First-principles data

## tetragonal W4MoCr (P4/mmm)
r2SCAN meta-GGA results
W 5d orbital occupancy per atom: 4.9
barycentre of the filled part of the W 5d band referenced to the Fermi energy: -3.15 eV
Mo 4d orbital occupancy per atom: 5.2
barycentre of the filled part of the Mo 4d band referenced to the Fermi energy: -3.15 eV
Cr 3d orbital occupancy per atom: 5.2
barycentre of the filled part of the Cr 3d band referenced to the Fermi energy: -2.32 eV

## trigonal ScAl2Si2 (P-3m1)
r2SCAN meta-GGA results
average volume per atom: 18 A^3/atom

## tetragonal LiTa3Ir4Sb4 (I-42m)
r2SCAN meta-GGA results
distance to the convex hull: 0.0 meV/atom
energy of cohesion: 6.00 eV per atom
density: 12.64 g/cm3
SOC-corrected formation energy: -0.646 eV per atom

## hexagonal RhAuZn (P63/mmc)
HSE06 hybrid DFT results
computed band gap with SOC: 0.00 eV